Calculated properties

rev-vdW-DF2//r2SCAN+rVV10 run on methylated amorphous SiO2 as a model for SiOCH, with 2.8 Si–CH3 nm⁻² and 1.4 OH nm⁻², reaction O-H* + Si(OH)(OtBu)3 → O-Si(OH)(OtBu)2* + tBuOH (Si(OH)(OtBu)3 = tris(tert-butoxy)(hydroxy)silane), supercell area of 1.45 nm² (remark: r2SCAN+rVV10 missed its lab check on barriers; one patch of a glass that a learned potential made; the slab may have a lower form) finished: reaction barrier from the adsorbed state = 1.15 eV, energy of the transition state with respect to the separated reactants = 0.16 eV
rev-vdW-DF2//r2SCAN+rVV10 run on Si(100)-(2×1), with one Cl on each dimer atom, reaction Ge2H6 → GeH2(GeH3)* + H* (opening one of the surface's Si-Si bonds), 1.18 nm² cell (remark: r2SCAN+rVV10 missed its lab check on barriers; a lower path may exist) finished: reaction barrier from the adsorbed state = 2.02 eV, energy of the transition state with respect to the separated reactants = 1.79 eV
r2SCAN+rVV10 run on GaN (10-10) surface, NH2:Ga = 1:1 and H:N = 1:1 in the top layer, NH2 on Ga and H on N, reaction N-GaMe2* + NH3 → N-GaMe(NH2)* + CH4 (co-reactant's ligand exchange; following N-H* + GaMe3 → N-GaMe2* + CH4; the grafted Ga is bonded to one N and one NH2 of the surface), surface supercell of 0.99 nm² (remark: this method missed its lab check on barriers) finished: energy barrier measured from the adsorbed state = 2.04 eV, ETS − E(separated reactants) = 1.56 eV, reverse barrier from the adsorbed products = 1.92 eV
rev-vdW-DF2//r2SCAN+rVV10 run on AlN(0001) surface terminated by NH2 on three quarters of the top Al and by NH3 on the remaining quarter, reaction Ru(tmm)(CO)3 → Ru(tmm)(CO)2* + CO (Ru(tmm)(CO)3 = tricarbonyl(trimethylenemethane)ruthenium), supercell area of 1.00 nm² (remark: r2SCAN+rVV10 missed its lab check on barriers; the polar slab has an unscreened field; the saddle may be that of another motion) finished: reaction barrier from the adsorbed state = 1.77 eV, energy of the transition state with respect to the separated reactants = 1.33 eV
rev-vdW-DF2//r2SCAN+rVV10 run on otherwise H-covered Si(001)-2×1, reaction SiCl4(g) → SiCl3* + Cl* (dissociative adsorption) at neighbouring atoms of two dimers in one row (bare Ge and bare Ge), 2.36 nm² cell (remark: r2SCAN+rVV10 missed its lab check on barriers; a barrierless path may exist) finished: energy barrier measured from the adsorbed state = 0.22 eV, ETS − E(separated reactants) = -0.15 eV, activation energy for the back reaction = 1.78 eV, ΔE‡_overall, largest rise from any state to a subsequent one = 0.22 eV
optB88-vdW//r2SCAN+rVV10 run on NH2/NH-terminated amorphous Si3N4 (4.3 NH2/nm², 4.3 NH/nm²), reaction Mo(NtBu)2(NMe2)2 → MoC12H30N4* (in which the surface's N-Si bond parts; Mo(NtBu)2(NMe2)2 = bis(tert-butylimido)bis(dimethylamido)molybdenum), supercell area of 2.33 nm² (remark: r2SCAN+rVV10 missed its lab check on barriers; its edge-sharing tetrahedra may be unusually reactive; one patch of a glass that a learned potential made; the slab has a lower form) finished: reaction barrier from the adsorbed state = 1.37 eV, energy of the transition state with respect to the separated reactants = 0.07 eV